Computed values

According to PBEsol, monoclinic Mn2Pd3Ni (space group C2/m) has a D(E) averaged from about 0.2 eV below to about 0.2 eV above EF of 0.760 states/eV per atom, a spin polarization around the Fermi energy of -11.33 % and a largest on-site spin moment of 3.625 μB.

At the WC level, tetragonal TaMoRu3Co3 (space group P-4m2) shows a D(E) averaged from about 0.2 eV below to about 0.2 eV above EF of 0.936 states/eV per atom.

At the r²SCAN+SOC level, cubic BaCaTaNbO6 (space group F-43m) (+2% uniaxial strain along [001]) shows a D(E) averaged from about 0.2 eV below to about 0.2 eV above EF of 0.268 states/eV per atom, an elastic strain energy of 4.901 meV/atom and a σ (uniaxial, tension positive) of 5.810 GPa.

At the PBEsol level, VNi2Si (space group P21/m) (at 10 GPa) shows a D(E) averaged from about 0.2 eV below to about 0.2 eV above EF of 0.671 states/eV per atom.

According to PBEsol, monoclinic Sr2Mo2CP2 (space group C2/m) has a D(E) averaged from about 0.2 eV below to about 0.2 eV above EF of 0.649 states/eV per atom.

According to MVS, monoclinic Co4NiPt4Cu (space group Cm) has a D(E) averaged from about 0.2 eV below to about 0.2 eV above EF of 0.837 states/eV per atom, a spin polarization around the Fermi energy of -67.11 % and a largest on-site spin moment of 2.109 μB.

According to PBEsol+D3(BJ), γ-Cu3Sn (space group Fm-3m) has a D(E) averaged from about 0.2 eV below to about 0.2 eV above EF of 0.206 states/eV per atom and a mean Fermi speed of 12.74 10⁵ m/s.

According to LDA, hexagonal ZrO has a D(E) averaged from about 0.2 eV below to about 0.2 eV above EF of 0.058 states/eV per atom.

At the r2SCAN level, cubic La3PbB (space group Pm-3m) shows a D(E) averaged from about 0.2 eV below to about 0.2 eV above EF of 0.508 states/eV per atom.

According to rMS-RPBEl, Mo7Ru (space group Im-3m) (on the lattice of V7Ru) has a D(E) averaged from about 0.2 eV below to about 0.2 eV above EF of 0.876 states/eV per atom.

According to PBEsol, orthorhombic Si5GeC4 (space group Imm2) (-1% uniaxial strain along [100]) has a D(E) averaged from about 0.2 eV below to about 0.2 eV above EF of 0.096 states/eV per atom, an elastic strain energy of 0.967 meV/atom and a σ (uniaxial, tension positive) of -2.943 GPa.

At the rMS-RPBEl level, fluorite-type AuAl2 (+4.5% shear strain between [001] and [110]) shows a D(E) averaged from about 0.2 eV below to about 0.2 eV above EF of 0.302 states/eV per atom, a mean Fermi speed of 10.67 10⁵ m/s, an elastic strain energy of 5.563 meV/atom and a shear stress of 2.388 GPa.